YFe3Si2 (P6/mmm) / r²SCAN / theoretical density: 6.03 g/cc / energy relative to competing phases: 35 meV per atom / E_coh: 5.03 eV/atom / electronic density of states at the Fermi level N(E_F): 0.20 per eV per atom
Sn₂Al₂GaInZn₂N₈ (Pc) / DD-RSH-CAM with spin-orbit coupling / calculated band-gap energy: 2.73 eV
(1 0 2)-oriented Pt₂CsTe₃ surface (Pmmn) / r2SCAN+rVV10 / electron work function: 3.15 eV
Pd₃Te₂ (I4₁32) / r²SCAN / volume per atom: 21.7 Å3/atom
(3 1 4)-oriented RuTcV₆ surface (I4/mmm) / r²SCAN / electron work function: 4.02 eV
(1 0 0)-oriented ZrFe₂Si surface (Fm3̄m), spin polarization neglected / r²SCAN / surface energy: 2.73 J m-2
Ga₃Rh₁₀Ti₇ (P4/mmm) / r²SCAN / theoretical density: 9.13 g/cc / energy relative to competing phases: 12 meV per atom / E_coh: 5.67 eV/atom / electronic density of states at the Fermi level N(E_F): 0.65 per eV per atom
Ca3Y2GeS4 (C2/m) / HSE / calculated band-gap energy: 0.00 eV
Er₃O₃SeCl (P4/nmm) / vdW-DF-cx (remark: 4f moments left out) / net spin moment: 0.00 μ_B/atom
Zr₂Si (I4/mcm), elements: metals / r²SCAN / lowest E_f (antisite pair): 4.31 eV
K₇CsSi₈ (P4₁22) / r2SCAN+rVV10 / ΔE_f: -0.13 eV/atom
TaTi₂La₂RbO₁₀ (P2₁/c) / r2SCAN, with faces that a learned potential relaxed and DFT didn't / formation energy of a 5 nm nanoparticle from MLIP-relaxed slabs (no DFT relaxation): -3.271 eV/atom